{"formula": "SnGeO4", "sg": "C2/m", "case": "(001) surface, 7.4 Å film", "xc": "HSE12", "computed direct gap E_g,dir [eV]": 4.801}
{"formula": "Hf2AsP", "sg": "R3m", "case": "neutral C interstitial, 52-atom cell", "xc": "HSE", "N(E) within ~0.4 eV of E_F [states/eV per atom]": 0.148}
{"formula": "tetragonal Mo6TaV", "sg": "P4/mmm", "xc": "r²SCAN", "a [Å]": 4.448, "cell length c [Å]": 6.295}
{"formula": "tetragonal GaNScY2", "sg": "P4/mmm", "case": "neutral gallium-site vacancy, 30-atom simulation cell", "xc": "HSE", "N(E) within ~0.4 eV of E_F [states/eV per atom]": 0.535}
{"formula": "tetragonal Nb2Pd9Pt", "sg": "P4/mmm", "case": "gold-on-palladium substitution (site 3 of 4), 1 out of 18", "xc": "HSE", "N(E) within ~0.4 eV of E_F [states/eV per atom]": 0.403}
{"formula": "Fe3Ir", "sg": "Fm-3m", "xc": "r²SCAN", "N(E) within ~0.4 eV of E_F [states/eV per atom]": 0.443, "spin polarisation in the vicinity of the Fermi level [%]": -27.53, "max. atomic spin moment m_s [Bohr magnetons]": 3.074}
{"formula": "tetragonal GaPdY2", "sg": "P4/mmm", "case": "(110) surface, 12.4 Å slab", "xc": "N12", "remark": "doubtful: it includes the strain energy of another functional's geometry", "surface energy σ [J/m^2]": 1.24}
{"formula": "MgHgPb2S2Se2", "sg": "P2/m", "xc": "HSE", "E_form [eV per atom]": -0.62}
{"formula": "orthorhombic O2Sr", "sg": "Immm", "case": "(100) surface, 6.3 Å slab", "xc": "HISS", "computed direct gap E_g,dir [eV]": 3.791}
{"formula": "tetragonal Zn3Zr2", "sg": "P4/mbm", "case": "neutral zirconium self-interstitial, 30-atom simulation cell", "xc": "GGA-PBEsol", "N(E) within ~0.4 eV of E_F [states/eV per atom]": 0.675}
{"formula": "rhombohedral Co3Ni2", "sg": "R-3m", "xc": "MACE-MPA-0 (machine-learned potential)", "elastic tensor component C44 [GPa]": 88.33, "Hill-averaged Poisson ratio": 0.289, "polycrystalline longitudinal sound velocity [km s⁻¹]": 6.156, "transverse sound velocity v_t of the polycrystalline aggregate [km s⁻¹]": 3.355, "Debye temperature from elastic constants [K]": 502.2}
{"formula": "Pt2STe3", "case": "neutral Pt vacancy (next to 1 S and 5 Te) in a sheet, 36-atom cell, from the pure elements", "xc": "MACE-MPA-0 (machine-learned potential)", "remark": "doubtful: the cell, or its vacuum, may be too small for this result", "defect formation enthalpy ΔH_f [eV]": 2.51}
{"formula": "rhombohedral CoGe4Pt", "sg": "R-3m", "case": "(11-20) surface, 8.1 Å slab", "xc": "BEEF-vdW", "remark": "doubtful: it includes the strain energy of another functional's geometry", "surface energy σ [J/m^2]": 0.81}
{"formula": "Sr2Pt3NiAl4", "sg": "P-4m2", "case": "neutral Al-on-Sr antisite, 30-atom cell, from the pure elements", "xc": "AM05", "remark": "doubtful: it includes the strain energy of another functional's geometry", "defect formation enthalpy ΔH_f [eV]": 2.13}
{"formula": "tetragonal Al4InSb5", "sg": "I-4m2", "case": "(100) surface, 4.4 Å slab", "xc": "HSE", "computed bandgap energy [eV]": 1.82}
{"formula": "orthorhombic AgAuInY", "sg": "Imm2", "xc": "GGA-PBEsol", "a [Å]": 4.860, "unit-cell parameter b [Å]": 4.868, "cell length c [Å]": 6.870, "mass per unit volume [g/cc]": 10.39, "⟨d_NN⟩ [Å]": 2.974, "average distance between In and its 8 nearest neighbours [Å]": 2.977}
{"formula": "tetragonal AgAuPtZn", "sg": "P4mm", "case": "(110) surface, 8.1 Å slab", "xc": "GGA-PBEsol", "workfunction [eV]": 4.84}
{"formula": "Ni2GaO4", "sg": "I41/amd", "case": "Al substituting for Ga, 1 in 4", "xc": "HSE", "N(E) within ~0.4 eV of E_F [states/eV per atom]": 0.172, "spin polarisation in the vicinity of the Fermi level [%]": 100, "cell spin magnetic moment [Bohr magnetons]": 12, "max. atomic spin moment m_s [Bohr magnetons]": 1.536}
{"formula": "rhombohedral Ba2LaO6Ru", "sg": "R-3", "case": "sulfur-on-oxygen substitution, 1 out of 18", "xc": "ωB97X", "remark": "not the ground state", "computed largest E_g near the Fermi energy [eV]": 6.608, "computed electronic gap between occupied and empty levels [eV]": 6.608, "cell spin magnetic moment [Bohr magnetons]": 9, "max. atomic spin moment m_s [Bohr magnetons]": 2.275}
{"formula": "cubic CdCl3Cs", "sg": "Pm-3m", "case": "antimony-on-cadmium substitution, 1 out of 8", "xc": "r²SCAN", "a [Å]": 5.307, "⟨d_NN⟩ (dopant site, 6-fold coordination) [Å]": 2.637, "volume change per atom [%]": 2.828}
{"formula": "monoclinic Mo3S2Se3Te", "sg": "Cm", "xc": "r2SCAN+D3(BJ)", "remark": "doubtful", "conduction-band effective mass [m0]": 0.62}
{"formula": "trigonal CGe9Si2", "sg": "P3m1", "case": "neutral germanium-site vacancy (site 2 of 9), 48-atom simulation cell", "xc": "r²SCAN", "mean outward relaxation of the nearest neighbours around the defect [Å]": -0.204, "largest displacement magnitude among host-lattice atoms [Å]": 0.429}
{"formula": "orthorhombic CdMg15Rh8", "sg": "Imm2", "xc": "LDA", "N(E) within ~0.4 eV of E_F [states/eV per atom]": 0.418}
{"formula": "monoclinic CoCu5Ni4", "sg": "C2/m", "case": "(100) surface, 18.6 Å slab", "xc": "r²SCAN", "N(E) within ~0.2 eV of E_F [states/eV per atom]": 0.715, "spin polarisation in the vicinity of the Fermi level [%]": -59.75, "max. atomic spin moment m_s [Bohr magnetons]": 2.085}